First-principles data

Q: What does HSE06 ΔSCF on r2SCAN geometries give for an O atom (neighbours Zn at 1.91 Å (which has 3 O), In at 2.10 Å (5 O), In at 2.10 Å (4 O); 2.87 Å from the defect) at an O vacancy (charge 0; the missing O was bonded to 2 In, 1 Ga and 1 Zn; nearest metals Zn at 1.8 Å, Ga at 1.9 Å, In at 2.6 Å, In at 2.6 Å and Ga at 3.3 Å) in low-density non-crystalline InGaZnO4 (mass density 4.75 g/cm³) (remark: not checked against measurements; a learned potential made the glass)?
A: The core-level O 1s binding-energy shift (relative to its element's mean in the defect-free film) is 0.19 eV.

Task: estimate the rev-vdW-DF2 result for Al(N(CH3)3) adsorbed on Rh(111).
Answer: shortest bond from adsorbate Al to surface Rh 2.37 Å, Al-N bond length within the adsorbate 2.01 Å and C-N bond length within the adsorbate 1.49 Å

Task: estimate the PBEsol ΔSCF on r2SCAN+rVV10 geometries result for an F atom (in C2F3O2; bonded to C; one of 3 alike) of the adsorbed product of the step OH* + CF3COOH → O2CCF3* + H2O on hydroxylated monoclinic HfO2 (-111) facet with 2.3 terminal OH and 2.3 μ-OH groups per nm² (surface coverage 0.76 nm⁻²) (remark: its lab check passed, but had no case like this; the product may have lower forms).
Answer: core-level F 1s binding energy (from the vacuum level of the adsorbate-free surface, calibrated to one measured line) 693.38 eV

Task: estimate the RPBE//rev-vdW-DF2 result for surface-bound Mo(H2O)N on (001)-oriented, Mo/N-terminated beta-phase Mo2N (remark: the same calculation in rev-vdW-DF2 missed its lab check).
Answer: formation energy (against Mo(s), NH3(g), H2O(g) and H2(g)) 1.04 eV

Q: What does DFT (r2SCAN) give for an In atom (with a share of the trapped electrons; neighbours O at 2.10, 2.29 and 2.31 Å; nearest metal In at 3.26 Å; 1.68 Å from the defect) at an O vacancy holding one H (charge -1; as H on metal; the missing O was bonded to 1 In, 1 Ga and 1 Zn; nearest metals In at 1.7 Å, In at 2.0 Å, In at 2.3 Å, Zn at 2.3 Å and Zn at 3.7 Å) in amorphous In-Ga-Zn oxide (In:Ga:Zn = 5:1:6) (remark: not checked against measurements; a learned potential made the glass; the structure isn't a minimum in HSE06; metals trap two of the electrons, and in HSE06 such forms are almost never as stable as charge +1; without the cell's charged background, about 0.2 eV higher per unit of positive charge; with the core hole its sign may differ)?
A: The initial-state In 1s binding-energy shift (relative to its element's mean in the defect-free film) is 0.45 eV and the initial-state In 1s binding-energy shift (relative to the same atom without the defect) is 0.10 eV.

Q: What does B2GP-PLYP-D3(BJ)//ωB97X-D3(BJ) give for electron-attachment-induced NO loss from gas-phase CF3NO giving CF3⁻ (parent molecule: trifluoronitrosomethane) (remark: not checked against measurements)?
A: The thermochemical threshold energy at 0 K is -0.15 eV.

Q: What does r2SCAN+rVV10//rev-vdW-DF2 give for the reaction 3 Ir(Me-amd)(CO)2(g) + 10 SiH3Cl(g) → Ir3Si5(s) + 3 CH3CHNCH3(g) + 5 SiCl2(g) + 3 HCN(g) + 6 CO(g) + 33/2 H2(g) (Me-amd: N,N'-dimethylacetamidinate) (remark: this method missed its lab check, putting depositions too far uphill)?
A: The electronic reaction energy is 12.06 eV, the reaction free energy with each gas at 1 bar (200 °C) is -2.11 eV, the reaction free energy with each gas at 1 bar (300 °C) is -4.68 eV and the reaction free energy with each gas at 1 bar (400 °C) is -7.26 eV.

Q: What does ωB97M-V//ωB97X-D3(BJ) give for the dipolar dissociation (DD) channel e⁻ + GaCl2Br → Cl⁻ + [GaClBr]⁺ + e⁻ (gas phase) (remark: not checked against measurements)?
A: The thermochemical threshold energy at 0 K is 8.45 eV.

Task: estimate the HSE06-D3(BJ)//r2SCAN+rVV10 result for the reaction Ru(tmm)(CO)3 → Ru(tmm)(CO)2* + CO (Ru(tmm)(CO)3 = tricarbonyl(trimethylenemethane)ruthenium) at a full inhibitor layer of butylphosphonic acid (bound by BuPO3H2 + OH* → PC4H10O3* + H2O; 1.4 per nm²) on amorphous WO3 with 4.1 OH per nm² (a model of tungsten's native oxide) (1.46 nm² cell) (remark: not checked against measurements; an unconfirmed saddle; one patch of a glass that a learned potential made).
Answer: transition-state energy (relative to the separated reactants) 0.97 eV, activation barrier (from the adsorbed state) 1.80 eV and shift of the transition-state energy by the inhibitor (inhibited less uninhibited surface, each at its best site) -0.08 eV

Q: What does r2SCAN-D4//ωB97X-D3(BJ) give for the vapor-phase conversion of SiF4 and Si2H6 into SiHF3 and SiH3SiH2F by exchange of ligands (remark: not checked against measurements)?
A: The reaction enthalpy at 298 K is 31.0 kJ/mol.

Q: What does transition-state theory on optB88-vdW//r2SCAN+rVV10 give for the reaction Ru(C5H5)* + H2 → RuH* + CpH on amorphous Si3N4 with 4.3 NH2 and 4.3 NH per nm², carrying the product of N-H* + RuCp2 → N-Ru(C5H5)* + CpH (1.16 nm² cell, gas at 10 Pa) (remark: not checked against measurements; from a constrained structure, not a true saddle; its edge-sharing tetrahedra may be unusually reactive; one patch of a glass that a learned potential made; the reference surface relaxed to a lower form; the slab has a lower form; the surface rearranged as it relaxed; with estimated vibrations)?
A: The log10 of the rate constant of the reaction from the adsorbed state in s⁻¹ (250 °C) is 5.3.

Q: What does detailed balance with unit sticking on rev-vdW-DF2 give for WO2I2 surface species on an WSi2(112) slab (tetragonal, Si-terminated) (remark: this method missed its lab check on binding energies; the surface itself rearranges; some starts fell apart, so it may be short-lived)?
A: The log10 of the desorption rate constant in s⁻¹ (200 °C) is -14.2, the log10 of the desorption rate constant in s⁻¹ (300 °C) is -8.6 and the log10 of the desorption rate constant in s⁻¹ (400 °C) is -4.6.

Q: What does CCSD(T) with measured sublimation enthalpies and rev-vdW-DF2's formation energy of the solid give for the net deposition reaction Mo(CO)6 (g) + 2 SiH3CH3 (g) -> MoSi2 (s) + 6 CO (g) + 2 H2 (g) + 2 CH4 (g)?
A: The reaction enthalpy at 298 K is 0.20 eV.

Q: What does DFT (r2SCAN) give for a Zn atom (bonded to 5 O; 2.91 Å from the defect) at an O vacancy holding one H (charge +1; as H on metal; the missing O was bonded to 2 Ga and 2 Zn; nearest metals Zn at 1.6 Å, Zn at 1.9 Å, Ga at 3.1 Å, Zn at 3.1 Å and Ga at 3.2 Å) in amorphous Ga-Zn oxide (Ga:Zn = 1:1) (remark: not checked against measurements; a learned potential made the glass; includes a lasting rearrangement of the glass; without the cell's charged background, about 0.2 eV higher per unit of positive charge; with the core hole its sign may differ)?
A: The initial-state Zn 1s binding-energy shift (relative to its element's mean in the defect-free film) is 0.17 eV and the initial-state Zn 1s binding-energy shift (relative to the same atom without the defect) is 0.22 eV.

Task: estimate the rev-vdW-DF2 result for a parallel bilayer of PtS2 on HfS2 midway between AbC AbC and AbC BcA stacking (sites lettered from the bottom, anions in capitals, strained to a common lattice) (remark: not checked against measurements).
Answer: electrostatic potential step (vacuum above minus below) -41.0 mV

Task: estimate the ωB97X-D3(BJ) result for gaseous AlH(OEt)⁻ (singlet, anion of: ethoxohydridoaluminium).
Answer: Hirshfeld charge on the Al atom -0.26 e, Hirshfeld charge on the lone H on the central Al -0.27 e and Hirshfeld charge on the ethoxo ligand -0.47 e

Q: What does scalar-relativistic CCSD(T) give for the isolated neutral Ca–Hf diatomic system (lowest electronic state found, relative to the separated-atom limit) (remark: not checked against measurements; lacks spin-orbit coupling, which matters here)?
A: The interaction energy (2.8 Å apart) is 0.215 eV.

Task: estimate the r2SCAN+rVV10 result for the reaction Si-N + HBr → Si-Br + H-N of one molecule with one Si-N bond in glassy Si2N2O (cleavage of one typical 1.78 Å bond between the attacked Si (bonded to 1 O, 3 N) and N (bonded to 3 Si, at 123° and 123° to the cleaved bond)) (remark: this method missed its lab check on reaction energies; a learned potential made the glass; the molecule splits at another bond first; the attacked bond doesn't fully break).
Answer: reaction energy (from the free gas and the empty glass, negative if favourable) 1.89 eV

Q: What does transition-state theory on rev-vdW-DF2//r2SCAN+rVV10 give for the reaction [C4H7O]* + Ru(tmm)(CO)3 → [C4H7O]Ru(tmm)(CO)2* + CO (Ru(tmm)(CO)3 = tricarbonyl(trimethylenemethane)ruthenium) at a full inhibitor layer of butanal (bound by butanal → C4H7O* + H*; 3.8 per nm²) on pristine C54-TiSi2(001) (1.57 nm² surface unit cell, gas-phase pressure of 10 Pa) (remark: not checked against measurements; from a constrained structure, not a true saddle; the constraint may raise the top; the slab has a lower form; with estimated vibrations)?
A: The log10 of the net rate per site in s⁻¹, ignoring competing reactions (150 °C) is -24.9, the log10 of the net rate per site in s⁻¹, ignoring competing reactions (250 °C) is -20.6 and the log10 of the net rate per site in s⁻¹, ignoring competing reactions (350 °C) is -17.6.

Q: What does rev-vdW-DF2//r2SCAN+rVV10 give for the reaction [CH3O]* + Ru(EtCp)(dmpd) → dmpd* + [CH3O]Ru(EtCp) (Ru(EtCp)(dmpd) = (2,4-dimethylpentadienyl)(ethylcyclopentadienyl)ruthenium) at a full inhibitor layer of trimethoxy(propyl)silane (bound by Si(nPr)(OMe)3 → SiC5H13O2* + CH3O*; 1.7 per nm²) on pristine TiN(100) (A = 1.78 nm² per cell) (remark: not checked against measurements; from a constrained structure, not a true saddle; its electronic state is in doubt)?
A: The activation barrier (from the adsorbed state) is 5.31 eV.

Q: What does hybrid DFT (HSE06) give for interstitial O in a TaN(001)/a-Al2O3/TaN(001) stack (1.9 angstrom from the electrode's outer atomic plane at interface no. 1, 8.0×10¹³ per square centimetre) (remark: one site in one model; another form of the defect shifts it differently; only its sign was checked against measurements)?
A: The shift of the electron barrier (positive if the effective work function rises) is 0.60 eV.

Q: What does transition-state theory on HSE06-D3(BJ)//r2SCAN+rVV10 give for the reaction O-H* + RuCpEt(CO)2 → O-RuEt(CO)2* + CpH (RuCpEt(CO)2 = dicarbonyl(cyclopentadienyl)(ethyl)ruthenium) on methylated a-SiO2 slab modeling SiOCH, bearing 2.8 Si-CH3 groups and 1.4 OH groups per nm² (1.45 nm² surface unit cell, gas-phase pressure of 10 Pa) (remark: not checked against measurements; one patch of a glass that a learned potential made; the slab may have a lower form)?
A: The Arrhenius activation energy of desorption of the gaseous product (250 °C) is 0.89 eV and the log10 of the rate constant of desorption of the gaseous product in s⁻¹ (250 °C) is 8.9.

Task: estimate the DD-r2SCAN + one-dimensional multiphonon theory with HSE06 coupling result for a pair made of a substitutional In dopant and a substitutional B dopant in diamond cubic Si (space group No. 227) (spin-polarized, total moment 1 μB at charge state -1 and 0 μB at charge state -2) (remark: the pair isn't bound at some charges; from an extrapolated curve; other routes probably dominate; such values missed their lab check badly, and real capture can be far faster).
Answer: direct multiphonon capture cross-section at 300 K (hole capture at charge -2) 5.2e-19 cm²

Q: What does r2SCAN + harmonic transition-state theory give for O vacancy near the amorphous SiO2/amorphous InGaZnO4 interface (model 2) (1.8 Å into the amorphous SiO2 from interface 1, total charge +1, reaction: among the atoms of Si-H-Si, a step that breaks In-O, In-O, Zn-O, O-Si and Si-H and forms In-O, In-O, Si-Si and O-H) (remark: one path at one site in one model; a more direct path may be much lower; more than one step, with one saddle converged; only H's modes are counted; no tunnelling; not checked against measurements)?
A: The kinetic isotope effect on the forward rate, hydrogen over deuterium (at 125 °C) is 2.3 and the kinetic isotope effect on the forward rate, hydrogen over deuterium (at 400 °C) is 1.8.